Computed values

1. Sr2AuCd3 [Imm2, No. 44]: MACE-MPA-0 (machine-learned potential) volume per atom 29 Å³ per atom